Compound & System & Method & Remark & Result \\
\hline
amorphous Ga-Zn mixed oxide with a molar Ga-to-Zn ratio of 2:1 & O atom (neighbours Ga at 1.86 Å (which has 4 O), Ga at 1.87 Å (4 O), Ga at 1.90 Å (5 O)), quenched sample no. 6, free of defects & LAK ΔSCF on r2SCAN geometries & not checked against measurements; a learned potential made the glass & core-level O 1s binding-energy shift (relative to its element's mean in the defect-free film) 0.75 eV \\
amorphous Ga-Zn mixed oxide with a molar Ga-to-Zn ratio of 1:2 & O atom (neighbours Ga at 1.84 Å (which has 4 O), Zn at 1.91 Å (3 O), Zn at 1.92 Å (4 O); 3.41 Å from the defect) at an O vacancy (charge +2; the missing O was bonded to 1 Ga and 3 Zn; nearest metals Zn at 2.3 Å, Zn at 2.8 Å, Zn at 3.3 Å, Zn at 3.3 Å and Zn at 3.6 Å) & HSE06 ΔSCF on r2SCAN geometries & not checked against measurements; a learned potential made the glass; includes a lasting rearrangement of the glass; without the cell's charged background, about 0.2 eV higher per unit of positive charge & core-level O 1s binding-energy shift (relative to its element's mean in the defect-free film) 0.31 eV \\
amorphous HfO$_{2}$ on an amorphous Al$_{2}$O$_{3}$ substrate & O atom (bonded to 3 Hf at 2.04 to 2.36 Å; 4.7 Å from the defect's centre; 3.3 Å into the amorphous HfO2 from the other interface) at an O vacancy (charge 0; 4.1 Å into the amorphous HfO2 from the interface) in a stack & HSE06 ΔSCF & atoms' shifts narrowly missed their lab check; one small model of the interface & core-level O 1s binding-energy shift (relative to the mean line inside the amorphous HfO2 without the defect) -0.38 eV \\
amorphous In-Zn mixed oxide with a molar In-to-Zn ratio of 1:5 & O atom (of a hydroxyl; neighbours Zn at 2.04 Å (which has 4 O), Zn at 2.05 Å (4 O), In at 2.14 Å (5 O); H at 0.979 Å; 0.98 Å from the defect) at interstitial H (charge +1; as a hydroxyl; nearest metals In at 2.5 Å, Zn at 2.5 Å, Zn at 2.6 Å, Zn at 2.8 Å and Zn at 2.8 Å) & r2SCAN ΔSCF & a learned potential made the glass; includes a lasting rearrangement of the glass; without the cell's charged background, about 0.2 eV higher per unit of positive charge & core-level O 1s binding-energy shift (relative to its element's mean in the defect-free film) 1.79 eV \\
amorphous Ga-Zn oxide (Ga:Zn = 1:5) & O atom (neighbours Ga at 1.83 Å (which has 4 O), Zn at 2.04 Å (4 O), Zn at 2.08 Å (4 O), Zn at 2.23 Å (5 O); 3.88 Å from the defect) at an O vacancy (charge +2; the missing O was bonded to 4 Zn; nearest metals Zn at 1.6 Å, Zn at 1.9 Å, Zn at 2.2 Å, Zn at 2.5 Å and Zn at 3.1 Å) & r2SCAN ΔSCF & not checked against measurements; a learned potential made the glass; includes a lasting rearrangement of the glass; without the cell's charged background, about 0.2 eV higher per unit of positive charge & core-level O 1s binding-energy shift (relative to its element's mean in the defect-free film) -0.10 eV \\
amorphous In-Ga-Zn oxide (In:Ga:Zn = 3:1:1) & O atom (neighbours Ga at 1.86 Å (which has 4 O), Ga at 2.09 Å (4 O), In at 2.17 Å (6 O), In at 2.33 Å (6 O); 2.36 Å from the defect) at an O vacancy (charge 0; the missing O was bonded to 1 In and 2 Ga; nearest metals In at 1.5 Å, Ga at 1.6 Å, Ga at 2.4 Å, Zn at 2.7 Å and In at 3.4 Å) & r2SCAN ΔSCF & not checked against measurements; a learned potential made the glass & core-level O 1s binding-energy shift (relative to its element's mean in the defect-free film) 0.54 eV \\
amorphous SiO2 on amorphous InGaZnO4 & O atom (bonded to 1 H at 0.99 Å, 2 Zn at 2.00 to 2.09 Å and 1 In at 2.21 Å; bonded to the added H; 3.4 Å into the amorphous InGaZnO4 from the interface) at interstitial H (charge +1; 2.5 Å into the amorphous InGaZnO4 from the interface) in a stack & PBEsol ΔSCF on HSE06 geometries & atoms' shifts narrowly missed their lab check; one small model of the interface & core-level O 1s binding-energy shift (relative to the same atom without the defect) 1.40 eV; initial-state part of the O 1s shift (relative to the same atom without the defect) 0.76 eV; final-state (screening) part of the O 1s shift (relative to the same atom without the defect) 0.64 eV \\
monoclinic HfO2(001) on amorphous SiO2 & O atom (bonded to 2 Si at 1.60 to 1.61 Å with an angle of 145°; 7.5 Å from the defect's centre; 4.9 Å into the amorphous SiO2 from the other interface) at interstitial H (charge +1; 1.3 Å into the amorphous SiO2 from the interface) in a stack & r2SCAN ΔSCF on HSE06 geometries & atoms' shifts narrowly missed their lab check; one small model of the interface; includes this model's interface dipole & core-level O 1s binding-energy shift (relative to the mean line inside the monoclinic HfO2 without the defect) 1.99 eV \\
hydroxylated hexagonal La2O3(0001), with 10.0 OH per nm² & surface O atom (bonded to H and 2 La, and to Al of the adsorbate; 0.2 Å above the adsorbate-free surface's top heavy atom) beside the adsorbed product of the step O-H* + AlCl3 → O-AlCl2* + HCl, coverage 0.83 per nm² & HSE06 ΔSCF on r2SCAN+rVV10 geometries & its lab check passed, but had no case like this; one of several forms of this termination; the surface is metastable, as it has a lower form; the substrate's O line converged slowly; the product may have lower forms; a little less sure, as it converged slowly & core-level O 1s binding-energy shift (relative to the substrate's own line) 3.79 eV \\
orthorhombic Hf0.5Zr0.5O2(100) on amorphous SiO2 & O atom (bonded to 1 Si at 1.66 Å, 1 Al at 1.84 Å and 1 Zr at 2.24 Å; bonded to the added Al; 0.1 Å into the orthorhombic Hf0.5Zr0.5O2 from the interface) at an O vacancy with 2 Al in place of Zr and Hf beside it (charge 0; 1.2 Å into the orthorhombic Hf0.5Zr0.5O2 from the interface) in a stack & r2SCAN ΔSCF on HSE06 geometries & atoms' shifts narrowly missed their lab check; one small model of the interface; the alloy is an ordered stand-in & core-level O 1s binding-energy shift (relative to the same atom without the defect) 0.52 eV \\
fully H-covered 4H-SiC(000-1) (one adatom on each surface C site) & O atom (bonded to C and Si of the surface) of adsorbed atomic O, adsorbed at a surface density of 1.02 × 10¹⁴ per cm² & r2SCAN ΔSCF on r2SCAN+rVV10 geometries & not checked against measurements; at best metastable, as a reacted form is lower; a bond of the surface opens & core-level O 1s binding-energy shift (relative to O bonded to 2 H in gaseous H2O) -5.26 eV; initial-state part of the O 1s shift (relative to O bonded to 2 H in gaseous H2O) -1.55 eV; final-state (screening) part of the O 1s shift (relative to O bonded to 2 H in gaseous H2O) -3.71 eV \\
amorphous InGaZnO4 with 6.9 OH per nm² & O atom (in C5H8InO3; bonded to C and In; one of 2 alike) of the adsorbed product of the step O-In(acac)2* + H2O → O-In(OH)(acac)* + Hacac (earlier: In(acac)3 binds at O-H and loses acac as Hacac), coverage 0.86 per nm² & r2SCAN ΔSCF on r2SCAN+rVV10 geometries & its lab check passed, but had no case like this; one small patch, and a learned potential made the glass; the surface is metastable, as it has a lower form; the product may have lower forms & core-level O 1s binding-energy shift (relative to the substrate's own line) 1.69 eV; initial-state part of the O 1s shift (relative to the substrate's own line) 0.80 eV; final-state (screening) part of the O 1s shift (relative to the substrate's own line) 0.89 eV \\
amorphous Ta$_{2}$O$_{5}$ sandwiched between TiN(001) electrodes with 5.2 additional O atoms/nm² & O atom (bonded to 2 Ta at 1.90 to 2.05 Å with an angle of 130°; 1.8 Å from the defect's centre; 3.2 Å into the amorphous Ta2O5 from the electrode's outer plane) at an O vacancy (1.9 Å into the amorphous Ta2O5 from the electrode's outer plane) in a stack & r2SCAN ΔSCF & atoms' shifts narrowly missed their lab check; one small model of the interface; a lower structure may be missing & core-level O 1s binding-energy shift (relative to the same atom without the defect) 0.54 eV \\
pristine Cu(111) & O atom (in CO; bonded to C) of the adsorbed product of the step CoCp(CO)2 → Co(C5H5)(CO)* + CO*, adsorbed at a surface density of 1.14 × 10¹⁴ per cm² & r2SCAN ΔSCF on r2SCAN+rVV10 geometries & not checked against measurements; not fully relaxed in its magnetic state; the product may have lower forms & core-level O 1s binding-energy shift (relative to O bonded to C in gaseous CoCp(CO)2, after adding the adsorbate-free surface's work function) -2.77 eV; initial-state part of the O 1s shift (relative to O bonded to C in gaseous CoCp(CO)2, after adding the adsorbate-free surface's work function) 0.65 eV; final-state (screening) part of the O 1s shift (relative to O bonded to C in gaseous CoCp(CO)2, after adding the adsorbate-free surface's work function) -3.42 eV \\
amorphous SiO$_{2}$ with surface densities of 2.1 OSi(CH3)3 and 2.1 OH per nm² & O atom (in C3H6O; bonded to C, and to Si of the surface) of reacted acetone (turned into C4H9O (with CH3 from the slab, on Si)), adsorbed at a surface density of 0.69 × 10¹⁴ per cm² & r2SCAN ΔSCF on r2SCAN+rVV10 geometries & not checked against measurements; one small patch, and a learned potential made the glass; the surface is metastable, as it has a lower form; other products may be lower & core-level O 1s binding-energy shift (relative to O bonded to C in gaseous acetone) -1.32 eV; initial-state part of the O 1s shift (relative to O bonded to C in gaseous acetone) -0.21 eV; final-state (screening) part of the O 1s shift (relative to O bonded to C in gaseous acetone) -1.11 eV \\
amorphous InGaZnO_x (In/Ga/Zn molar ratio 10/1/1) & O atom (neighbours Ga at 1.92 Å (which has 3 O), In at 2.10 Å (6 O), In at 2.12 Å (6 O); 3.14 Å from the defect) at an O vacancy with one H 3.3 Å away (charge -1; as H on metal; the missing O was bonded to 2 Ga and 1 Zn; the metals nearest to the vacant site are Ga at 1.6 Å, In at 2.0 Å, Ga at 2.2 Å, Zn at 3.3 Å and In at 3.7 Å) & r2SCAN ΔSCF & not checked against measurements; a learned potential made the glass; it may ionize in a larger cell; metals trap two of the electrons, and in HSE06 such forms are almost never as stable as charge +1; includes a lasting rearrangement of the glass; without the cell's charged background, about 0.2 eV higher per unit of positive charge & core-level O 1s binding-energy shift (relative to its element's mean in the defect-free film) -0.36 eV \\
amorphous In-Ga mixed oxide with a molar In-to-Ga ratio of 2:1 & O atom (neighbours Ga at 1.89 Å (which has 5 O), Ga at 1.98 Å (5 O), In at 2.12 Å (5 O)), quenched sample no. 6, free of defects & HSE06 ΔSCF on r2SCAN geometries & not checked against measurements; a learned potential made the glass & core-level O 1s binding-energy shift (relative to its element's mean in the defect-free film) -0.04 eV \\
monoclinic Ga$_{2}$O$_{3}$ & vacancy-Zn pair (VO–ZnGa), charge -1, on the O site with 3 Ga at 1.84 to 1.94 Å and the Ga site with 6 O at 1.94 to 2.07 Å, atom: O with 3 Ga at 1.85 to 2.03 Å and 1 Zn at 2.06 Å, 2.1 Å from the defect & PBEsol ΔSCF on r2SCAN geometries & such values missed their lab check & core-level O 1s binding-energy shift (relative to the same site in the perfect crystal) -0.54 eV; core-level O 1s binding-energy shift (relative to the mean over O's sites in the perfect crystal) -0.43 eV \\
hydroxylated monoclinic HfO$_{2}$(-111) surface (2.3 terminal OH/nm², 2.3 bridging OH/nm²) & O atom (in C3H7AlO; bonded to C and Al, and to Hf of the surface) of the adsorbed product of the step O-H* + O-AlMe(OiPr)* → (O)2Al(OiPr)* + CH4 (earlier: AlMe2(OiPr) monomer binds at O-H and loses Me as CH4), adsorbed at a surface density of 0.76 × 10¹⁴ per cm² & PBEsol ΔSCF on r2SCAN+rVV10 geometries & not checked against measurements; the product may have lower forms & core-level O 1s binding-energy shift (relative to O bonded to C and Al in gaseous AlMe2(OiPr)) -0.16 eV \\
amorphous InGaZnO_x (In/Ga/Zn molar ratio 3/2/1) & O atom (neighbours Ga at 1.86 Å (which has 4 O), Ga at 1.93 Å (5 O), In at 2.28 Å (6 O), In at 2.37 Å (6 O)), quenched sample no. 8, free of defects & HSE06 ΔSCF on r2SCAN geometries & not checked against measurements; a learned potential made the glass & core-level O 1s binding-energy shift (relative to its element's mean in the defect-free film) 0.44 eV \\
amorphous In-Zn mixed oxide with a molar In-to-Zn ratio of 1:2 & O atom (neighbours Zn at 1.94 Å (which has 5 O), In at 2.10 Å (6 O), In at 2.14 Å (6 O), In at 2.28 Å (5 O)), quenched sample no. 5, free of defects & r2SCAN ΔSCF & not checked against measurements; a learned potential made the glass & core-level O 1s binding-energy shift (relative to its element's mean in the defect-free film) -0.22 eV \\
Mo(110)–amorphous Al$_{2}$O$_{3}$–Mo(110) junction with O added at an areal density of 6.2 nm⁻² & O atom (bonded to 3 Al at 1.73 to 1.90 Å; bonded to the added Al; 2.8 Å into the amorphous Al2O3 from the electrode's outer plane) at Al on Mo's site (1.0 Å outside the electrode's outer plane) in a stack & r2SCAN ΔSCF & atoms' shifts narrowly missed their lab check; one small model of the interface; the stack has a lower, rebuilt form & core-level O 1s binding-energy shift (relative to the same atom without the defect) 0.64 eV \\
HfO$_{2}$/SiO$_{2}$/Si(001) & O atom (bonded to 2 Si at 1.62 to 1.63 Å with an angle of 139°; 2.9 Å from the defect's centre; 0.7 Å into the amorphous SiO2 from the Si/SiO2 interface at the channel's upper face) at a Si dangling bond (backed by two Si and one O) with added SH (charge 0; at the Si/SiO2 interface at the channel's upper face) in a stack & HSE06 ΔSCF & atoms' shifts narrowly missed their lab check; one small model of the interface & core-level O 1s binding-energy shift (relative to the mean line inside the amorphous SiO2 on the channel's upper face without the defect) -0.58 eV \\
a-Al$_{2}$O$_{3}$/β-Ga$_{2}$O$_{3}$(-201) & O atom (bonded to 3 Ga at 1.83 to 1.93 Å; 5.0 Å from the defect's centre; 5.7 Å into the β-Ga2O3 from the interface) at an O vacancy with added 2 H (charge +2; 2.4 Å into the β-Ga2O3 from the interface) in a stack & HSE06 ΔSCF & atoms' shifts narrowly missed their lab check; one small model of the interface; the glass has partly ordered & core-level O 1s binding-energy shift (relative to the mean line inside the β-Ga2O3 without the defect) 0.74 eV \\
Al$_{2}$O$_{3}$ film on (0001)-oriented 4H-SiC & O atom (bonded to 4 Al at 1.88 to 2.02 Å; 4.5 Å from the defect's centre; 2.8 Å into the amorphous Al2O3 from the interface at the Si face (0001) of 4H-SiC) at interstitial H (charge +1; 1.2 Å into the amorphous Al2O3 from the interface at the Si face (0001) of 4H-SiC) in a stack & PBEsol ΔSCF on HSE06 geometries & atoms' shifts narrowly missed their lab check; one small model of the interface & core-level O 1s binding-energy shift (relative to the same atom without the defect) 0.26 eV; initial-state part of the O 1s shift (relative to the same atom without the defect) 0.26 eV; final-state (screening) part of the O 1s shift (relative to the same atom without the defect) 0.00 eV \\
a-SiO$_{2}$/β-Ga$_{2}$O$_{3}$(-201) & O atom (bonded to 1 H at 0.96 Å and 3 Ga at 1.98 to 2.14 Å; bonded to the added H; 1.3 Å into the β-Ga2O3 from the interface) at interstitial H (charge +1; 0.3 Å into the β-Ga2O3 from the interface) in a stack & r2SCAN ΔSCF on HSE06 geometries & atoms' shifts narrowly missed their lab check; one small model of the interface; a lower structure may be missing & core-level O 1s binding-energy shift (relative to the mean line inside the β-Ga2O3 without the defect) 2.17 eV \\
amorphous Al2O3 on amorphous InGaZn4O7 & O atom (bonded to 1 O at 1.45 Å and 2 Al at 1.93 to 1.99 Å; 2.8 Å from the defect's centre; 2.2 Å into the amorphous Al2O3 from the interface) at interstitial O (charge 0; 1.4 Å into the amorphous Al2O3 from the interface) in a stack & r2SCAN ΔSCF on HSE06 geometries & atoms' shifts narrowly missed their lab check; one small model of the interface; includes a wider rearrangement of the stack; atoms move off their sites & core-level O 1s binding-energy shift (relative to the mean line inside the amorphous Al2O3 without the defect) 2.09 eV \\
amorphous Ga-Zn mixed oxide with a molar Ga-to-Zn ratio of 1:1 & O atom (neighbours Ga at 1.83 Å (which has 4 O), Ga at 1.87 Å (4 O), Ga at 2.18 Å (6 O); 2.01 Å from the defect) at an O vacancy (charge +2; the missing O was bonded to 2 Ga and 1 Zn; nearest metals Zn at 1.6 Å, Ga at 2.2 Å, Ga at 2.6 Å, Zn at 3.2 Å and Ga at 3.3 Å) & LAK ΔSCF on r2SCAN geometries & not checked against measurements; a learned potential made the glass; includes a lasting rearrangement of the glass; without the cell's charged background, about 0.2 eV higher per unit of positive charge & core-level O 1s binding-energy shift (relative to its element's mean in the defect-free film) 0.41 eV \\
Hf$_{0.5}$Zr$_{0.5}$O$_{2}$/SiO$_{2}$/Si(001) & O atom (bonded to 1 H at 0.97 Å, 1 Si at 1.70 Å and 1 Zr at 2.22 Å; bonded to the added H; 2.3 Å into the amorphous SiO2 from the SiO2/Hf0.5Zr0.5O2 interface nearest the channel's lower face) at interstitial H (charge +1; 2.8 Å into the amorphous SiO2 from the SiO2/Hf0.5Zr0.5O2 interface nearest the channel's lower face) in a stack & r2SCAN ΔSCF on HSE06 geometries & atoms' shifts narrowly missed their lab check; one small model of the interface & core-level O 1s binding-energy shift (relative to the same atom without the defect) 2.94 eV \\
amorphous HfO$_{2}$ on an amorphous InGa$_{3}$Zn$_{2}$O$_{8}$ substrate & O atom (bonded to 1 Sn at 1.92 Å, 1 Ga at 1.92 Å and 1 In at 2.07 Å; bonded to the added Sn; 2.3 Å into the amorphous InGa3Zn2O8 from the interface) at Sn on Ga's site with added H (charge +2; 2.3 Å into the amorphous InGa3Zn2O8 from the interface) in a stack & HSE06 ΔSCF & atoms' shifts narrowly missed their lab check; one small model of the interface; includes a wider rearrangement of the stack; atoms move off their sites & core-level O 1s binding-energy shift (relative to the same atom without the defect) 0.45 eV \\
amorphous HfO$_{2}$ on an amorphous In$_{3}$GaZn$_{2}$O$_{8}$ substrate & O atom (bonded to 3 In at 2.16 to 2.39 Å and 1 Hf at 2.19 Å; 4.6 Å from the defect's centre; 1.1 Å into the amorphous In3GaZn2O8 from the interface) at an O vacancy (charge 0; 0.5 Å into the amorphous In3GaZn2O8 from the interface) in a stack & PBEsol ΔSCF on HSE06 geometries & atoms' shifts narrowly missed their lab check; one small model of the interface & core-level O 1s binding-energy shift (relative to the mean line inside the amorphous In3GaZn2O8 without the defect) 0.09 eV; initial-state part of the O 1s shift (relative to the mean line inside the amorphous In3GaZn2O8 without the defect) 0.28 eV; final-state (screening) part of the O 1s shift (relative to the mean line inside the amorphous In3GaZn2O8 without the defect) -0.19 eV \\
amorphous InGaZnO_x (In/Ga/Zn molar ratio 5/1/6) & O atom (of a hydroxyl; neighbours In at 2.17 Å (which has 5 O), Zn at 2.25 Å (5 O), In at 2.37 Å (5 O); H at 0.973 Å; 0.97 Å from the defect) at an O vacancy holding two H (charge +2; as one H on metal and a hydroxyl; the missing O was bonded to 1 In and 2 Zn; nearest metals Zn at 1.9 Å, Zn at 2.0 Å, In at 2.2 Å, Zn at 2.7 Å and Zn at 3.1 Å) & LAK ΔSCF on r2SCAN geometries & a learned potential made the glass; without the cell's charged background, about 0.2 eV higher per unit of positive charge & core-level O 1s binding-energy shift (relative to its element's mean in the defect-free film) 1.49 eV \\